Within r2SCAN+rVV10, an m-ZrO$_{2}$ ($\bar{1}$11) slab in vacuum (P21/c, 5 cation layers) (with 5 adsorbed H$_{2}$O per face in a 44 Å² surface unit cell) (remark: not checked against measurements) is found to have a mean bond length in cation layer 1 (counted from the surface, mean of both faces) of 2.150 Å, a mean bond length in cation layer 2 (counted from the surface, mean of both faces) of 2.141 Å and a mean bond length in cation layer 3 (counted from the surface, mean of both faces) of 2.143 Å. Within r2SCAN+rVV10, an m-Hf$_{0.5}$Zr$_{0.5}$O$_{2}$ (011) slab in vacuum (P21/c, 8 cation layers) (strained -3% along both in-plane axes, Hf and Zr on alternating atomic planes, nothing adsorbed) (remark: not checked against measurements) is found to have a mean bond length in cation layer 1 (counted from the face with the higher vacuum level) of 2.060 Å, a mean bond length in cation layer 2 (counted from the face with the higher vacuum level) of 2.103 Å, a mean bond length in cation layer 3 (counted from the face with the higher vacuum level) of 2.122 Å, a mean bond length in cation layer 4 (counted from the face with the higher vacuum level) of 2.118 Å, a mean bond length in cation layer 5 (counted from the face with the higher vacuum level) of 2.118 Å and a mean bond length in cation layer 6 (counted from the face with the higher vacuum level) of 2.122 Å. Within r2SCAN+rVV10, a free-standing slab model of the (110) surface of polar orthorhombic Pmn2_1 HfO$_{2}$ containing 5 cation layers (3.4 × 5.1 × 3.8 Å cell setting, -3% equibiaxial strain, adsorbate-free) (remark: not checked against measurements) is found to have a mean bond length in cation layer 1 (counted from the surface, mean of both faces) of 2.105 Å, a mean bond length in cation layer 2 (counted from the surface, mean of both faces) of 2.109 Å and a mean bond length in cation layer 3 (counted from the surface, mean of both faces) of 2.108 Å. Within r2SCAN+rVV10, a free-standing α-Al$_{2}$O$_{3}$(10$\bar{1}$0) thin film (corundum, R$\bar{3}$c, 12 cation layers) (both surfaces with 3 × (2 F in place of one O) per 62 Å² cell each, indexed to a 4.8 Å × 4.8 Å × 13.0 Å cell) (remark: not checked against measurements) is found to have a mean bond length in cation layer 1 (counted from the surface, mean of both faces) of 1.813 Å, a mean bond length in cation layer 2 (counted from the surface, mean of both faces) of 1.865 Å, a mean bond length in cation layer 3 (counted from the surface, mean of both faces) of 1.894 Å, a mean bond length in cation layer 4 (counted from the surface, mean of both faces) of 1.898 Å, a mean bond length in cation layer 5 (counted from the surface, mean of both faces) of 1.899 Å and a mean bond length in cation layer 6 (counted from the surface, mean of both faces) of 1.899 Å.